{"compound": "Hf₅Mg₃", "space_group": "Pmm2", "method": "r2SCAN", "volume-normalised absorption cross-section of a small spherical particle in water over 400–700 nm [μm²/μm³]": 15, "volume-normalised absorption cross-section of a small spherical particle in water over 700–1350 nm [μm²/μm³]": 4.2}
{"compound": "Mg4InSn3", "space_group": "Pmmm", "method": "r2SCAN", "volume-normalised absorption cross-section of a small spherical particle in water over 400–700 nm [μm²/μm³]": 8.5, "volume-normalised absorption cross-section of a small spherical particle in water over 700–1350 nm [μm²/μm³]": 3.7}